DFT results

| compound | space group | method | result | experiment |
|---|---|---|---|---|
| Sc<sub>2</sub>Hf<sub>3</sub>Pt<sub>3</sub>C | P6<sub>3</sub>/mcm | r2SCAN | atomic volume 17.1 Å3/atom | - |
| parakeldyshite (Na2ZrSi2O7) | P-1 | r2SCAN | calculated density 3.40 g/cm³; E<sub>compound</sub> − E<sub>competing</sub> phases -8 meV atom⁻¹; cohesive energy (E<sub>coh</sub>) 6.09 eV per atom | density 3.34 g/cm³ (triclinic, single crystal, X-ray density, X-ray diffraction) |